A neutral B vacancy (site 2 of 4) in B6N5P (space group Pmm2) (48-atom host supercell, chemical potentials taken from the elemental phases) was studied in HSE (remark: doubtful: it includes the strain energy of another functional's geometry), where its formation energy E_f equals 6.08 eV.

Within r²SCAN, a neutral Sn vacancy in SnZnGe2O6 (space group R3) (40-atom cell, from the pure elements) (remark: doubtful: a reported test of magnetic order or of stability may not show what is said of it) is found to have a formation energy E_f of -3.28 eV.

Within MACE-MPA-0 (machine-learned potential), neutral antisite Cr on the In sublattice in Cr4InAlC2 (space group P-6m2) (32-atom host supercell, chemical potentials taken from the elemental phases) is found to have a formation energy E_f of 0.17 eV.

A neutral Pt vacancy (4-fold site) in LaPt2AlSi (space group P4/nmm) (40-atom cell, from the pure elements) was studied in r2SCAN+SOC, where its formation energy E_f equals 1.76 eV.

Within DFT-LDA, a neutral As vacancy (site 2 of 3) in Ca2Pd3AuAs4 (space group P-4m2) (40-atom cell, from the pure elements) (remark: doubtful: it includes the strain energy of another functional's geometry) is found to have a formation energy E_f of 1.58 eV.

Within vdW-DF, neutral H in an interstitial position in tetragonal palladium oxide (O-rich case, periodic cell with 32 atoms) (remark: doubtful: it includes the strain energy of another functional's geometry) is found to have a formation energy E_f of 0.58 eV.

Neutral C in an interstitial position in La8Ge5As (space group I-4) (28-atom host supercell, chemical potentials taken from the elemental phases) was studied in r2SCAN+SOC (remark: doubtful: it includes the strain energy of another functional's geometry), where its formation energy E_f equals 1.33 eV.

Within HSE, a neutral Te vacancy (7-fold site) in K3SiTe3 (space group C2/m) (28-atom host supercell, chemical potentials taken from the elemental phases) is found to have a formation energy E_f of 2.20 eV.

A neutral Ni-on-Y antisite in Y3IrNi2Al3 (space group P31m) (27-atom cell, from the pure elements) was studied in GGA-PBEsol, where its formation energy E_f equals 2.20 eV.

A neutral Pd vacancy (site 1 of 4) in Ta2Pd9Au (space group P4/mmm) (24-atom host supercell, chemical potentials taken from the elemental phases) was studied in PET-MAD-S 1.6 (machine-learned potential), where its formation energy E_f equals 1.35 eV.

Within r²SCAN, a neutral Pt vacancy (4-fold site) in Sr2Pt3PdAl4 (space group P-4m2) (30-atom host supercell, chemical potentials taken from the elemental phases) is found to have a formation energy E_f of 2.55 eV.

A neutral native N interstitial in Hf2ZrCr2N5 (space group R-3m) (40-atom host supercell, chemical potentials taken from the elemental phases) was studied in r2SCAN+rVV10 (remark: doubtful: it includes the strain energy of another functional's geometry), where its formation energy E_f equals 1.23 eV.

A neutral Pb vacancy (site 2 of 2) in PbCd2Te3 (space group P1) (36-atom host supercell, chemical potentials taken from the elemental phases) was studied in GGA-PBEsol, where its formation energy E_f equals 1.91 eV.

A neutral Pt vacancy in Ta6PtSn (space group Pm-3) (32-atom host supercell, chemical potentials taken from the elemental phases) was studied in MS1, where its formation energy E_f equals 5.55 eV.

Within HSE, a neutral Ti vacancy (8-fold site) in Ti5Rh3 (space group P63/mcm) (Ti-rich case, periodic cell with 32 atoms) (remark: doubtful: it includes the strain energy of another functional's geometry) is found to have a formation energy E_f of 0.86 eV.

Within BLYP, neutral antisite Al on the Sn sublattice in La9AlSn2 (space group P4/mmm) (24-atom host supercell, chemical potentials taken from the elemental phases) (remark: doubtful: it includes the strain energy of another functional's geometry) is found to have a formation energy E_f of 0.70 eV.

Within r²SCAN, neutral antisite Ga on the As sublattice (next to 2 Al and 2 Ga) in Ga4Al3As7 (space group R3) (56-atom host supercell, chemical potentials taken from the elemental phases) (remark: doubtful) is found to have a formation energy E_f of 3.00 eV.

Neutral antisite vanadium on the Mn sublattice in TaVMn2Ir2Al2 (space group P-4m2) (32-atom host supercell, chemical potentials taken from the elemental phases) was studied in HSE (remark: doubtful: it includes the strain energy of another functional's geometry), where its formation energy E_f equals -1.28 eV.

Within HSE, a neutral Se vacancy in a sheet of Bi2S2Se (35-atom host supercell, chemical potentials taken from the elemental phases) (remark: doubtful: it includes the strain energy of another functional's geometry) is found to have a formation energy E_f of 2.14 eV.

A neutral Ge vacancy (site 2 of 2) in GeSiC3 (space group Cm) (50-atom host supercell, chemical potentials taken from the elemental phases) was studied in r²SCAN, where its formation energy E_f equals 0.20 eV.

A neutral I vacancy (site 1 of 2) in CoI3 (space group C2/m) (32-atom cell, I-rich) was studied in rVV10 (remark: doubtful: the reference from which the result counts may be unsound), where its formation energy E_f equals 1.83 eV.

A neutral Pu vacancy in C15 PuRh2 (Pu-rich case, periodic cell with 24 atoms) was studied in AM05 (remark: doubtful: it includes the strain energy of another functional's geometry), where its formation energy E_f equals 3.35 eV.

Within rev-vdW-DF2, a neutral Hf vacancy in HfTi3CrC5 (space group R3m) (40-atom cell, from the pure elements) (remark: doubtful: it includes the strain energy of another functional's geometry) is found to have a formation energy E_f of 8.31 eV.

Within HSE, a neutral Se vacancy (site 5 of 8) in Cd4HgZn3Se8 (space group Cm) (32-atom host supercell, chemical potentials taken from the elemental phases) (remark: doubtful: it includes the strain energy of another functional's geometry) is found to have a formation energy E_f of 3.31 eV.

Within MACE-MPA-0 (machine-learned potential), neutral antisite Co on the Pt sublattice in Ca2CoPtN (space group P4/mmm) (30-atom host supercell, chemical potentials taken from the elemental phases) is found to have a formation energy E_f of 2.82 eV.

Neutral antisite Si on the Ru sublattice (site 1 of 3) in Ta2Ru3Si2 (space group R3m) (28-atom host supercell, chemical potentials taken from the elemental phases) was studied in DFT-LDA (remark: doubtful), where its formation energy E_f equals 3.38 eV.

Within SCAN+rVV10, a neutral Ir vacancy in TaIrSi (space group Pnma) (24-atom host supercell, chemical potentials taken from the elemental phases) (remark: doubtful: it includes the strain energy of another functional's geometry) is found to have a formation energy E_f of 3.27 eV.

Neutral antisite P on the As sublattice (site 1 of 3) in Al7P2As5 (space group Imm2) (28-atom host supercell, chemical potentials taken from the elemental phases) was studied in optB88-vdW (remark: doubtful: it includes the strain energy of another functional's geometry), where its formation energy E_f equals -0.39 eV.

A neutral H interstitial in Hf2ZrCo4Si4 (space group Immm) (33-atom cell, from the pure elements) was studied in r²SCAN, where its formation energy E_f equals 0.13 eV.

Within GGA-PBEsol, a neutral Cs vacancy (8-fold site) in Cs3CdCl5 (space group I4/mcm) (36-atom host supercell, chemical potentials taken from the elemental phases) is found to have a formation energy E_f of 4.98 eV.

A neutral In vacancy in Hf3Rh2In3 (space group P31m) (48-atom host supercell, chemical potentials taken from the elemental phases) was studied in GGA-PBEsol, where its formation energy E_f equals 2.30 eV.

A neutral Nb vacancy (next to 4 Nb and 4 W) in Nb2WMo (space group F-43m) (32-atom host supercell, chemical potentials taken from the elemental phases) was studied in rMS-RPBEl (remark: doubtful: it includes the strain energy of another functional's geometry), where its formation energy E_f equals 3.65 eV.